Computed values

| Compound | Case | Method | Remark | Result |
|---|---|---|---|---|
| rutile GeO2 (P42/mnm) containing 1.5×10²¹ cm⁻³ substitutional Nb on Ge sites (4.17% site fraction) | periodic array of neutral dopants, at the undoped r2SCAN lattice, no spin-orbit coupling | TASK on r2SCAN geometries | not checked against measurements | Nb-projected weight of the conduction-band edge 0.4 %; minority-spin CBM minus majority-spin CBM 0.016 eV |
| amorphous In-Ga-O with In:Ga = 1:2 | O atom (bonded to 3 Ga; 3.56 Å from the defect) at interstitial H (charge -1; as H on metal; nearest metals Ga at 1.5 Å, Ga at 2.8 Å, Ga at 3.0 Å, Ga at 3.3 Å and In at 3.4 Å) | r2SCAN meta-GGA | not checked against measurements; a learned potential made the glass; usually not the lowest form at this charge; without the cell's charged background, about 0.2 eV higher per unit of positive charge; with the core hole its sign may differ | O 1s binding energy shift in the initial-state approximation, relative to the O mean in the pristine film 0.10 eV; initial-state oxygen 1s core-electron binding energy minus that of the same atom without the defect 0.26 eV |
| product complex of the gas-phase ligand exchange Ti(N(CH3)2)2Cl2 + Zn(C2H5)2 → Ti(N(CH3)2)2(C2H5)Cl + Zn(C2H5)Cl | singlet | r2SCAN-D4//ωB97X-D3(BJ) | not checked against measurements | enthalpy relative to the separated reactants at 298 K -44.0 kJ/mol |
| HfS2 (P-3m1) with V on 4.17% of the Hf sites (6.2×10²⁰ cm⁻³) | bulk layered crystal, periodic array of neutral dopants, at the undoped r2SCAN+rVV10 lattice, no spin-orbit coupling | TASK on r2SCAN+rVV10 geometries | not checked against measurements | total moment μ_tot per dopant 1 Bohr magnetons; spin magnetic moment at the V site 1.35 Bohr magnetons; magnetization on the sites adjacent to V -0.26 Bohr magnetons |